Computed values

At the scalar-relativistic ωB97M-V level, an isolated pair of neutral Ba and Re atoms (lowest electronic state found, head-on collision, by centre-of-mass energy) (remark: not checked against measurements) shows a r_min(E = 300 eV) of 1.016 Å, a r_min(E = 1000 eV) of 0.763 Å and a r_min(E = 3000 eV) of 0.562 Å.
At the HSE06 hybrid DFT level, Ti on Hf's site in HfZrO4 in Pc (polar orthorhombic phase, Hf and Zr in alternate (001) planes, charge -2, spin 1, about C1 symmetry, nucleus: O with 1 Zr at 2.03 Å, 1 Hf at 2.06 Å and 1 Ti at 2.15 Å, 2.15 Å from the atom with the most spin) shows an isotropic hyperfine parameter a for ¹⁷O of 3.59 MHz, an anisotropic ¹⁷O hyperfine coupling constant b (A∥ = a + 2b) of 0.26 MHz, a C_Q(¹⁷O) of 1.10 MHz, an EFG asymmetry parameter η of 0.88, a site spin magnetisation (Voronoi-cell integration) of 0.031 electrons and a local s-channel spin population (PAW-sphere projection) of -0.001 electrons.